Formula	Space group	Theory	Remark	C44 [GPa]	Poisson's ratio from the Hill-averaged bulk and shear moduli	Longitudinal wave velocity of the polycrystalline aggregate [km s⁻¹]	Transverse elastic wave velocity in the polycrystal [km s⁻¹]	Debye temperature from elastic constants [K]
Cu2RhPt	I4/mmm, No. 139	SevenNet-l3i5 (machine-learned potential)	doubtful: it relaxed to a cell whose proportions differ from the given one's by over 8%	108.5	0.380	4.219	1.859	262.5
Pb2SnSe2Te	I4/mmm, No. 139	PET-MAD-S 1.6 (machine-learned potential)	-	1.95	0.361	2.880	1.343	143.9